First-principles data

When TeAsI (P3m1) is calculated with vdW-DF3-opt1, the bulk modulus K is 27 GPa.